Calculated properties

We ran r2SCAN+rVV10 on orthorhombic Mg2Cu (#62) and found that its integrated solar absorptance A_sol of an optically flat surface is 17 %, its plasmonic figure of merit −ε′/ε″ at 633 nm is 1.56, its reflectivity R(λ = 633 nm) is 81 %, its daylight transmittance at a film thickness of 10 nm is 24 %, its ΔR between polarizations at 633 nm is 9 points and its mean imaginary relative permittivity ε″ due to interband transitions in the 800–2500 nm range is 49.6.
When NiSi2 (Fm-3m) is calculated with r2SCAN, the integrated solar absorptance A_sol of an optically flat surface is 47 %, the plasmonic figure of merit −ε′/ε″ at 633 nm is 0.00, the reflectivity R(λ = 633 nm) is 40 %, the ΔR between polarizations at 633 nm is 0 points and the intermediate-to-maximum principal plasma frequency ratio is 1.
When tetragonal Li2NiSn2 (#141) is calculated with r2SCAN, the integrated solar absorptance A_sol of an optically flat surface is 37 %, the plasmonic figure of merit −ε′/ε″ at 633 nm is 0.00, the reflectivity R(λ = 633 nm) is 38 %, the daylight transmittance at a film thickness of 10 nm is 37 %, the ΔR between polarizations at 633 nm is 6 points and the intermediate-to-maximum principal plasma frequency ratio is 1.
We ran r2SCAN on orthorhombic MgPdIn (#62) and found that its integrated solar absorptance A_sol of an optically flat surface is 31 %, its plasmonic figure of merit −ε′/ε″ at 633 nm is 0.61, its reflectivity R(λ = 633 nm) is 62 %, its daylight transmittance at a film thickness of 10 nm is 27 % and its ΔR between polarizations at 633 nm is 27 points.